DFT results

According to r2SCAN, an O atom (bonded to 1 Ga and 3 Zn; 3.12 Å from the defect) at interstitial H (charge -1; as a hydroxyl; nearest metals Zn at 2.4 Å, Zn at 2.5 Å, Zn at 2.7 Å, In at 3.2 Å and Ga at 3.3 Å) in InGaZnO4 in a low-density amorphous state at 5.53 g/cm³ (remark: such values missed their lab check; a learned potential made the glass; it may ionize in a larger cell; metals trap two of the electrons, and in HSE06 such forms are almost never as stable as charge +1; includes a lasting rearrangement of the glass) has a quadrupole coupling C_Q of ¹⁷O of 2.10 MHz and a field-gradient asymmetry η of 0.47.